When monoclinic barium lead sulfide Ba3Pb2S7 in P2_1/c, monoclinic is calculated with r2SCAN+rVV10, the shear modulus μ is 14 GPa and the modulus of elasticity in tension is 37 GPa.
When monoclinic V2Mn3Ca2Sr7O20 in C2/m, monoclinic is calculated with r2SCAN+U, the average volume per atom is 13.8 Å^3/atom.
We ran r²SCAN on GdNiBi in F-43m and found that its maximum local magnetic moment is 7.06 μ_B, its spontaneous magnetization is 0.00 T and its energetic preference for ferromagnetism over the lowest-lying alternative ordering is -5 meV per magnetic atom.
We ran r2SCAN, against HSE06's band edges on N on O's site in Al4SnO7 in Pmn21 and found that its depth of the deepest nitrogen defect level is 2.12 eV and its acceptor energy level EA measured from the top of the valence band is 2.12 eV.